Calculated properties

formula & case & theory & remark & optical permittivity along a & optical permittivity along b & optical permittivity along c \\
\hline
rutile TiO2 with 1 Al for Ti and 1 Ta for Ti in 8 formula units & lowest arrangement found, (001) film at -2% biaxial strain, space group Cm, the ideal rutile cell's axes a ≤ b & GGA-PBEsol & the same calculation in PBEsol on the r2SCAN+rVV10 structure missed its lab check & 6.63 & 6.63 & 7.47 \\
anatase-phase TiO2 in which 2 Al and 1 Mo replace Ti atoms in a cell of 8 formula units & lowest-energy configuration found, zero stress, space group Cm, ideal anatase axes with a ≤ b & DFT-LDA & the same calculation in PBEsol on the r2SCAN+rVV10 structure missed its lab check & 5.97 & 5.96 & 5.73 \\